First-principles data

Task: estimate the rVV10 result for the neutral point defect V$_{\mathrm{Ge}}$ (site 2 of 2) in Ge$_2$BiSbTe$_5$ [R3m] (36-site supercell, all Δμ = 0 relative to the elemental phases).
Answer: formation enthalpy 0.9 eV

Task: estimate the SCAN result for LiIrGa$_2$ [I4/mmm] (+1.5% biaxial strain in the (001) plane).
Answer: density of states within about 0.4 eV of the Fermi energy 0.364 states/eV per atom

Q: What does AM05 give for the neutral point defect V$_{\mathrm{S}}$ (site 2 of 2) in LiHS [Pcca] (48-site supercell, all Δμ = 0 relative to the elemental phases) (remark: doubtful: it includes the strain energy of another functional's geometry)?
A: The formation enthalpy is 2.3 eV.

Q: What does PBEsol+U give for Li$_2$Mn$_3$NbO$_8$ [C2/m]?
A: The highest spin moment of any atom is 3.805 Bohr magnetons.

Task: estimate the LDA result for a (1 0 0)-oriented surface of MgAl$_2$ [Cmcm] (slab thickness = 8.3 Å) (remark: doubtful: it includes the strain energy of another functional's geometry).
Answer: surface energy σ 1.0 J m-2

Q: What does PBE+D3(BJ) give for the neutral point defect Se$_{\mathrm{Bi}}$ (next to 6 Se) in laitakarite (Bi$_4$Se$_3$) (28-atom cell, Se-rich growth conditions)?
A: The formation enthalpy is 1.0 eV.

Q: What does PBEsol give for the point defect In$_{\mathrm{Ti}}$ (site 1 of 2) in HfTi$_3$O$_8$ [C222] (on 1 of 9 sublattice sites)?
A: The a-axis length is 5.449 angstrom, the unit-cell edge length b is 10.01 angstrom, the lattice parameter c is 5.407 angstrom, the mean dopant-site bond length (CN = 6) is 2.148 angstrom and the ΔV/V (per-atom volumes) is 2.642 %.

Task: estimate the PBEsol result for the neutral point defect V$_{\mathrm{Hf}}$ (site 2 of 4) in Hf$_8$N$_5$ [P-4m2] (26-atom cell, Hf-rich growth conditions).
Answer: formation enthalpy 3.1 eV